BaSnAsO in P63mc was studied in r²SCAN+rVV10, where its 4s orbital population per As atom (occupied states) equals 1.7, its arsenic 4s band centre (filled states only, Fermi level at zero) equals -11.04 eV, its 4p orbital population per As atom (occupied states) equals 3.9, its arsenic 4p band centre (filled states only, Fermi level at zero) equals -3.15 eV, its 2p orbital population per O atom (occupied states) equals 5.1 and its oxygen 2p band centre (filled states only, Fermi level at zero) equals -3.86 eV.

Within r²SCAN, Ba3AlO5 in I4/mcm is found to have a 5p orbital population per Ba atom (occupied states) of 5.9, a barium 5p band centre (filled states only, Fermi level at zero) of -10.61 eV, a 3p orbital population per Al atom (occupied states) of 0.7, an aluminum 3p band centre (filled states only, Fermi level at zero) of -2.38 eV, a 2p orbital population per O atom (occupied states) of 5.3 and an oxygen 2p band centre (filled states only, Fermi level at zero) of -1.40 eV.

tetragonal Co3Rh4 in I4/mmm was studied in r²SCAN, where its 3d orbital population per Co atom (occupied states) equals 7.6, its cobalt 3d band centre (filled states only, Fermi level at zero) equals -3.13 eV, its 4d orbital population per Rh atom (occupied states) equals 8.3 and its rhodium 4d band centre (filled states only, Fermi level at zero) equals -2.85 eV.

Within r²SCAN, orthorhombic As3Cr3K2 in Amm2 is found to have a 4p orbital population per As atom (occupied states) of 4.0 and an arsenic 4p band centre (filled states only, Fermi level at zero) of -2.61 eV.

Within r²SCAN+rVV10, triclinic C10H13CuN3O6 in P-1 is found to have a 2p orbital population per N atom (occupied states) of 3.5, a DOS-weighted average of E − E_VBM over occupied N 2p states of -4.93 eV, a 1s orbital population per H atom (occupied states) of 0.6, a DOS-weighted average of E − E_VBM over occupied H 1s states of -6.19 eV, a 3d orbital population per Cu atom (occupied states) of 9.3 and a DOS-weighted average of E − E_VBM over occupied Cu 3d states of -1.98 eV.

Within r²SCAN, monoclinic As2CaO6 in C2/c is found to have a 4s orbital population per As atom (occupied states) of 0.6, a DOS-weighted average of E − E_VBM over occupied As 4s states of -9.22 eV, a 4p orbital population per As atom (occupied states) of 1.2, a DOS-weighted average of E − E_VBM over occupied As 4p states of -5.34 eV, a 2p orbital population per O atom (occupied states) of 5.0 and a DOS-weighted average of E − E_VBM over occupied O 2p states of -2.75 eV.

Within r²SCAN, V2NiPd8 in C2/m is found to have a 3d orbital population per V atom (occupied states) of 3.7, a vanadium 3d band centre (filled states only, Fermi level at zero) of -2.13 eV, a 3d orbital population per Ni atom (occupied states) of 8.7, a nickel 3d band centre (filled states only, Fermi level at zero) of -1.94 eV, a 4d orbital population per Pd atom (occupied states) of 9.3 and a palladium 4d band centre (filled states only, Fermi level at zero) of -3.12 eV.

Within r²SCAN+U+rVV10, rhombohedral F2TlV in R-3m is found to have a 6s orbital population per Tl atom (occupied states) of 1.6, a thallium 6s band centre (filled states only, Fermi level at zero) of -5.91 eV, a 6p orbital population per Tl atom (occupied states) of 1.4, a thallium 6p band centre (filled states only, Fermi level at zero) of -2.88 eV, a 3d orbital population per V atom (occupied states) of 3.4 and a vanadium 3d band centre (filled states only, Fermi level at zero) of -2.70 eV.

allochalcoselite (Cl5Cu6O8PbSe2) was studied in r²SCAN+U+rVV10, where its 4p orbital population per Se atom (occupied states) equals 2.1, its DOS-weighted average of E − E_VBM over occupied Se 4p states equals -5.77 eV, its 3p orbital population per Cl atom (occupied states) equals 5.6, its DOS-weighted average of E − E_VBM over occupied Cl 3p states equals -2.36 eV, its 2p orbital population per O atom (occupied states) equals 4.9 and its DOS-weighted average of E − E_VBM over occupied O 2p states equals -3.79 eV.

monoclinic GaScZn11 in C2/m was studied in r²SCAN, where its 3d orbital population per Sc atom (occupied states) equals 2.4, its scandium 3d band centre (filled states only, Fermi level at zero) equals -1.73 eV, its 3d orbital population per Zn atom (occupied states) equals 10, its zinc 3d band centre (filled states only, Fermi level at zero) equals -8.04 eV, its 4s orbital population per Ga atom (occupied states) equals 1.5 and its gallium 4s band centre (filled states only, Fermi level at zero) equals -7.67 eV.

Within r²SCAN+U, CdCrF6 in R-3 is found to have a 4d orbital population per Cd atom (occupied states) of 9.9, a DOS-weighted average of E − E_VBM over occupied Cd 4d states of -5.62 eV, a 3d orbital population per Cr atom (occupied states) of 3.6, a DOS-weighted average of E − E_VBM over occupied Cr 3d states of -3.24 eV, a 2p orbital population per F atom (occupied states) of 5.6 and a DOS-weighted average of E − E_VBM over occupied F 2p states of -3.03 eV.

Within r²SCAN, rhombohedral Ca2HoO6Sb in R3 is found to have a 2p orbital population per O atom (occupied states) of 5.1 and a DOS-weighted average of E − E_VBM over occupied O 2p states of -1.49 eV.

Within r²SCAN, La2Au3Ge in Fmmm is found to have a 5d orbital population per La atom (occupied states) of 2.1, a lanthanum 5d band centre (filled states only, Fermi level at zero) of -2.70 eV, a 4f orbital population per La atom (occupied states) of 0.2, a lanthanum 4f band centre (filled states only, Fermi level at zero) of -2.02 eV, a 5d orbital population per Au atom (occupied states) of 9.6 and a gold 5d band centre (filled states only, Fermi level at zero) of -4.81 eV.

pyrochlore cerium zirconate was studied in r²SCAN+U, where its 5d orbital population per Ce atom (occupied states) equals 1.1, its DOS-weighted average of E − E_VBM over occupied Ce 5d states equals -4.92 eV, its 4f orbital population per Ce atom (occupied states) equals 1.2, its DOS-weighted average of E − E_VBM over occupied Ce 4f states equals -0.42 eV, its 4d orbital population per Zr atom (occupied states) equals 1.7 and its DOS-weighted average of E − E_VBM over occupied Zr 4d states equals -5.30 eV.

Within r²SCAN+rVV10, triclinic AgCl6INa2 in P1 is found to have a 4d orbital population per Ag atom (occupied states) of 9.8, a DOS-weighted average of E − E_VBM over occupied Ag 4d states of -2.26 eV, a 5p orbital population per I atom (occupied states) of 4.0, a 3p orbital population per Cl atom (occupied states) of 5.5 and a DOS-weighted average of E − E_VBM over occupied Cl 3p states of -2.70 eV.

Within r²SCAN, monoclinic Cu2H6MgSr in C2/c is found to have a 3d orbital population per Cu atom (occupied states) of 9.8, a DOS-weighted average of E − E_VBM over occupied Cu 3d states of -2.22 eV, a 1s orbital population per H atom (occupied states) of 1.6 and a DOS-weighted average of E − E_VBM over occupied H 1s states of -4.33 eV.

tetragonal Nb5Sn2V in P-4m2 was studied in r²SCAN, where its 5p orbital population per Sn atom (occupied states) equals 2.9 and its tin 5p band centre (filled states only, Fermi level at zero) equals -3.25 eV.

BaIn3Bi3 in R-3 was studied in r²SCAN+rVV10, where its 5p orbital population per Ba atom (occupied states) equals 6.0, its barium 5p band centre (filled states only, Fermi level at zero) equals -14.35 eV, its 5s orbital population per In atom (occupied states) equals 1.4, its indium 5s band centre (filled states only, Fermi level at zero) equals -5.07 eV, its 5p orbital population per In atom (occupied states) equals 1.8 and its 6s orbital population per Bi atom (occupied states) equals 1.7.

Within r²SCAN, orthorhombic PdY2Zn3 in Pmm2 is found to have a 4d orbital population per Y atom (occupied states) of 2.4, an yttrium 4d band centre (filled states only, Fermi level at zero) of -2.07 eV, a 4d orbital population per Pd atom (occupied states) of 9.4, a palladium 4d band centre (filled states only, Fermi level at zero) of -3.29 eV, a 3d orbital population per Zn atom (occupied states) of 9.9 and a zinc 3d band centre (filled states only, Fermi level at zero) of -7.30 eV.

Within r²SCAN, Dy2Cu2In in P4/mbm is found to have a 5d orbital population per Dy atom (occupied states) of 2.3, a dysprosium 5d band centre (filled states only, Fermi level at zero) of -2.17 eV, a 3d orbital population per Cu atom (occupied states) of 9.7, a copper 3d band centre (filled states only, Fermi level at zero) of -3.40 eV, a 5s orbital population per In atom (occupied states) of 1.2 and an indium 5s band centre (filled states only, Fermi level at zero) of -5.78 eV.

Within r²SCAN+rVV10, monoclinic C6H2ClN3O6 in P2_1/c is found to have a 2p orbital population per N atom (occupied states) of 1.9, a DOS-weighted average of E − E_VBM over occupied N 2p states of -7.09 eV, a 3p orbital population per Cl atom (occupied states) of 5.0 and a DOS-weighted average of E − E_VBM over occupied Cl 3p states of -2.53 eV.

HfTaV2Ge2 in P4mm was studied in r²SCAN, where its 4s orbital population per Ge atom (occupied states) equals 1.3, its germanium 4s band centre (filled states only, Fermi level at zero) equals -9.86 eV, its 4p orbital population per Ge atom (occupied states) equals 3.1 and its germanium 4p band centre (filled states only, Fermi level at zero) equals -3.76 eV.

orthorhombic Cl2HK3O6PdS2 in Cmc2_1 was studied in r²SCAN, where its 3p orbital population per S atom (occupied states) equals 1.9, its DOS-weighted average of E − E_VBM over occupied S 3p states equals -6.62 eV, its 3p orbital population per Cl atom (occupied states) equals 5.6, its DOS-weighted average of E − E_VBM over occupied Cl 3p states equals -1.96 eV, its 2p orbital population per O atom (occupied states) equals 4.9 and its DOS-weighted average of E − E_VBM over occupied O 2p states equals -3.37 eV.

tetragonal Ac2CaNTl in P4/mmm was studied in r²SCAN+rVV10, where its 6d orbital population per Ac atom (occupied states) equals 1.9, its actinium 6d band centre (filled states only, Fermi level at zero) equals -1.90 eV, its 5f orbital population per Ac atom (occupied states) equals 0.3, its actinium 5f band centre (filled states only, Fermi level at zero) equals -2.18 eV, its 6s orbital population per Tl atom (occupied states) equals 1.3 and its thallium 6s band centre (filled states only, Fermi level at zero) equals -6.31 eV.